First-principles data

optPBE-vdW gives a substitutional Cr impurity at the Ge site (CrGe) (site 2 of 2) in α-Ge3N4 (1 in 12) a net μ_spin per cell of 2 μB and a largest single-site spin moment (m_max) of 1.752 μB.
r2SCAN+D3(BJ)-ATM predicts that a neutral vacancy on the Cl sublattice (VCl) (1-fold site) in a sheet of AgAuCl4 (36-atom cell) has a net μ_spin per cell of 1 μB and a largest single-site spin moment (m_max) of 0.370 μB.
r2SCAN+D3(BJ)-ATM predicts that a substitutional As impurity at the S site (AsS) in MgCd2HgS4 in I-42m, #121 (1 in 16) (remark: doubtful) has a net μ_spin per cell of 0.333 μB and a largest single-site spin moment (m_max) of 0.107 μB.
MVS gives a substitutional P impurity at the N site (PN) (6-fold site) in Mg3MnN3 in Cmcm, #63 (1 in 12) (remark: doubtful) a net μ_spin per cell of 0.500 μB and a largest single-site spin moment (m_max) of 2.358 μB.
DFT-r2SCAN gives a substitutional Hg impurity at the Ga site (HgGa) (site 2 of 2) in Ga3BP4 in P-4m2, #115 (1 in 12) (remark: doubtful) a net μ_spin per cell of 0.290 μB and a largest single-site spin moment (m_max) of 0.037 μB.
r2SCAN+SOC gives a substitutional Er dopant in face-centered cubic Ir (site fraction 1/27) (remark: doubtful) a net μ_spin per cell of 2.72 μB.
DFT-r2SCAN predicts that a neutral vacancy on the As sublattice (VAs) in AlB2PAs2 in Imm2, #44 (30-atom cell) has a net μ_spin per cell of 1 μB and a largest single-site spin moment (m_max) of 0.229 μB.
PBEsol+U gives a substitutional As impurity at the Si site (AsSi) in Mg2SiO4 in Fd-3m, #227 (1 in 8) a net μ_spin per cell of 0.999 μB and a largest single-site spin moment (m_max) of 0.205 μB.
DFT-r2SCAN predicts that a substitutional Sb impurity at the Mg site (SbMg) in Mg2Cd3STe4 in Cm, #8 (1 in 6) has a net μ_spin per cell of 0.997 μB and a largest single-site spin moment (m_max) of 0.297 μB.
DFT (LDA) gives a substitutional La impurity at the Mo site (LaMo) in wolframite-type NiMoO4 (1 in 4) (remark: not the ground state) a net μ_spin per cell of 4.995 μB and a largest single-site spin moment (m_max) of 1.469 μB.
rev-vdW-DF2 predicts that a substitutional Br impurity at the O site (BrO) in CdI2-type NiO2 (16.7% Br) has a net μ_spin per cell of 1 μB and a largest single-site spin moment (m_max) of 0.226 μB.
OFR2 predicts that a substitutional P impurity at the S site (PS) (site 1 of 6) in Cd7ZnS8 in Amm2, #38 (1 in 16) (remark: doubtful) has a net μ_spin per cell of 0.333 μB and a largest single-site spin moment (m_max) of 0.083 μB.
rMS-RPBEl predicts that a substitutional I impurity at the S site (IS) (site 2 of 3) in As2S5 in C2/c, #15 (1 in 20) has a net μ_spin per cell of 0.998 μB and a largest single-site spin moment (m_max) of 0.167 μB.
rVV10 predicts that a substitutional Rh impurity at the Se site (RhSe) in 2H β-GaSe (1 in 16) (remark: doubtful: the moment doesn't fit the electron count, so bands are partly filled on this k-mesh) has a net μ_spin per cell of 0.552 μB and a largest single-site spin moment (m_max) of 0.041 μB.
HSE12s predicts that a neutral vacancy on the O sublattice (VO) in SrRhCoO6 in P312, #149 (27-atom cell) has a net μ_spin per cell of 6 μB and a largest single-site spin moment (m_max) of 1.236 μB.
DFT-r2SCAN predicts that a substitutional Bi impurity at the Ca site (BiCa) in CaLa2Se4 in P2/m, #10 (1 in 4) (remark: doubtful) has a net μ_spin per cell of 0.000 μB and a largest single-site spin moment (m_max) of 0.000 μB.
DFT-r2SCAN predicts that a substitutional Cd impurity at the Al site (CdAl) (site 2 of 4) in kyanite (Al2SiO5) in P-1, #2 (1 in 8) has a net μ_spin per cell of 1 μB and a largest single-site spin moment (m_max) of 0.377 μB.
MVS gives a substitutional S impurity at the O site (SO) (site 3 of 3) in LaFe3B4O12 in R32, #155 (8.33% S) (remark: not the ground state) a net μ_spin per cell of 15 μB and a largest single-site spin moment (m_max) of 4.210 μB.
DFT-r2SCAN predicts that a substitutional Sb impurity at the Te site (SbTe) (site 1 of 2) in Mg3Zn3Se4Te2 in P3m1, #156 (1 in 6) (remark: doubtful: the moment doesn't fit the electron count, so bands are partly filled on this k-mesh) has a net μ_spin per cell of 0.556 μB and a largest single-site spin moment (m_max) of 0.120 μB.
r2SCAN+rVV10 predicts that Ti substituting for Ga (site 1 of 2) in MnGa2S3Te in P1 (1 in 10) has a net μ_spin per cell of 26 μB and a largest single-site spin moment (m_max) of 4.359 μB.
DFT (LDA) gives a neutral At vacancy (site 1 of 4) in CdAt3 in C2 (32-atom cell) a net μ_spin per cell of 1 μB and a largest single-site spin moment (m_max) of 0.254 μB.
HLE16 predicts that a neutral Se antisite on the Au site (SeAu) in LiLa2AuO2Se2 in P-4m2, #115 (32-atom cell) has a net μ_spin per cell of 1 μB and a largest single-site spin moment (m_max) of 0.295 μB.
PBEsol+D3(BJ) predicts that a substitutional P impurity at the O site (PO) in LiH2OCl in Pmma, #51 (1 in 8) has a net μ_spin per cell of 1 μB and a largest single-site spin moment (m_max) of 0.702 μB.
r2SCAN+rVV10 gives Ir substituting for Si in epsilon-FeSi in P213 (6.25% Ir) (remark: doubtful: the moment doesn't fit the electron count, so bands are partly filled on this k-mesh) a net μ_spin per cell of 22.5 μB and a largest single-site spin moment (m_max) of 2.360 μB.